SrRhIrAs2 (I-4m2, tetragonal)
functional: r²SCAN
zz component of the As electric-field-gradient tensor in its principal axis system: -4.36 ×10²¹ V/m²
EFG asymmetry (As): 0.22
As quadrupolar coupling magnitude: 32.8 MHz
highest pure quadrupole resonance frequency of arsenic: 16.5 MHz

Y2NiMnO6 (C2/m, monoclinic)
functional: r²SCAN+U
zz component of the Y electric-field-gradient tensor in its principal axis system: -8.94 ×10²¹ V/m²
EFG asymmetry (Y): 0.60
zz component of the Ni electric-field-gradient tensor in its principal axis system: 2.60 ×10²¹ V/m²
EFG asymmetry (Ni): 0.11
Ni quadrupolar coupling magnitude: 10.2 MHz
highest pure quadrupole resonance frequency of nickel: 5.10 MHz